First-principles data

ordered Cs₁.₅Na₁.₅Bi in P3m1 / r2SCAN+rVV10 / mh* (ab plane) 3.8 m0 / effective mass of holes in the c direction 23 m0
CoNb₂O₆ in C2/m / r2SCAN+U / hole mass 12° off the bc-plane normal 2.5 m0 / hole effective mass at 12 degrees from the crystallographic c direction 6.0 m0 / hole effective mass along [010] 11 m0
Rb2MnFeBr6 in C2/m / r2SCAN+U+rVV10 / hole effective mass perpendicular to the ab plane 2.9 m0 / hole effective mass along [010] 3.1 m0
Pb₂SiO₄ in P1̄ / r²SCAN / hole effective mass at 15° from [111] 0.97 m0 / hole effective mass at 12° from [011̄] 3.0 m0 / hole effective mass at 16° from [11̄0] 3.1 m0
SrZnOS in Pnma / r²SCAN / hole effective mass along [010] 0.89 m0 / effective mass of holes in the c direction 1.2 m0 / hole mass along the a-axis 3.2 m0
AuRhS2 in R-3m / r²SCAN / mh* (ab plane) 1.6 m0 / effective mass of holes in the c direction 0.46 m0
KZn(CO₃)F in P6̄c2 / r²SCAN / mh* (ab plane) 13 m0 / effective mass of holes in the c direction 1.1 m0
RbLiZrS3 in Cmcm / r²SCAN / hole mass along the a-axis 0.29 m0 / effective mass of holes in the c direction 0.81 m0 / hole effective mass along [010] 7.2 m0
C₁₀H₂₄Cl₄CuN₄S₂ in P1̄ / r2SCAN+rVV10 / hole effective mass at 10° from [110] 49 m0
Li2InGaS4 in I-4 / r²SCAN / mh* (ab plane) 1.2 m0 / effective mass of holes in the c direction 1.1 m0
NaPuSn₂Te₄ in P2/m / r2SCAN+rVV10 / m*h (∥ [101̄]) 0.41 m0 / hole effective mass at 3° from [101] 0.74 m0 / hole effective mass along [010] 0.99 m0
La₄Mn₃TiO₁₂ in P1̄ / r2SCAN+U / hole effective mass at 4 degrees from the crystallographic c direction 0.73 m0 / hole effective mass at 21° from [110] 2.1 m0 / hole effective mass at 22° from [11̄0] 2.6 m0
Cs₂ZnP₂Se₆ in P1̄ / r2SCAN+rVV10 / hole effective mass at 22° from [11̄1̄] 3.0 m0 / hole effective mass at 13° from [011̄] 3.3 m0 / hole mass 18° off the bc-plane normal 6.4 m0
C₁₅H₁₄O₄S in P1̄ / r2SCAN+rVV10 / hole mass along the a-axis 1.3 m0
Sr₂YPaP₄ in P2/m / r2SCAN+rVV10 / hole effective mass at 11° from [101] 0.26 m0 / hole effective mass along [010] 0.62 m0 / hole effective mass at 9° from [101̄] 2.4 m0
NaY(BH4)4 in Cmcm / r²SCAN / hole mass along the a-axis 2.3 m0 / effective mass of holes in the c direction 6.8 m0 / hole effective mass along [010] 17 m0
RhPSe in P21/c / r²SCAN / hole effective mass at 8° from [101̄] 0.18 m0 / hole effective mass at 9° from [101] 0.41 m0 / hole effective mass along [010] 0.87 m0
K₃NaCr₂Br₉ in P3̄m1 / r2SCAN+U+rVV10 / mh* (ab plane) 1.9 m0 / effective mass of holes in the c direction 2.8 m0
C₁₅H₁₁BF₂N₂ in C2/c / r2SCAN+rVV10 / m* of holes at 3° from the a-axis 5.3 m0 / hole effective mass at 3° from the normal to the ab plane 39 m0
C10H6Br4Cl2HgN2 in P-4b2 / r2SCAN+rVV10 / mh* (ab plane) 32 m0 / effective mass of holes in the c direction 2.8 m0
InICl₂ in P1̄ / r2SCAN+rVV10 / hole effective mass at 15° from the normal to the ab plane 1.1 m0 / hole effective mass at 11° from the b axis 4.0 m0 / m* of holes at 21° from the a-axis 5.5 m0
MnCr2SnO6 in R3 / r2SCAN+U / mh* (ab plane) 11 m0 / effective mass of holes in the c direction 2.8 m0
KP2TeO8 in P-3 / r²SCAN / mh* (ab plane) 10 m0 / effective mass of holes in the c direction 15 m0
K₃Na₃CuBr₈ in C2/m / r2SCAN+rVV10 / hole effective mass along [010] 1.8 m0
Ca₂NAt in P6₃/mmc / r²SCAN / mh* (ab plane) 0.55 m0 / effective mass of holes in the c direction 1.4 m0
Ca₂NiTa₂O₈ in C2/c / r2SCAN+U / hole effective mass at 15° from the normal to the ab plane 2.3 m0 / m* of holes at 15° from the a-axis 6.3 m0 / hole effective mass along [010] 17 m0
ordered RbMg₁.₅Hg₀.₅F₆ in R3̄m / r²SCAN / mh* (ab plane) 3.5 m0
Cs2PuTa3O12 in R-3m / r²SCAN / mh* (ab plane) 1.9 m0 / effective mass of holes in the c direction 34 m0
Sr₃MnFeO₇ in I4mm / r2SCAN+U / mh* (ab plane) 0.38 m0 / effective mass of holes in the c direction 1.7 m0
K₂CdZr₃S₈ in R3m / r2SCAN+rVV10 / mh* (ab plane) 0.66 m0 / effective mass of holes in the c direction 8.3 m0
Na3Fe2PdO6 in C2/m / r2SCAN+U / hole effective mass along [010] 15 m0 / m* of holes at 4° from the a-axis 19 m0
RbLaSe₂ in R3̄m / r2SCAN+rVV10 / mh* (ab plane) 0.87 m0 / effective mass of holes in the c direction 3.5 m0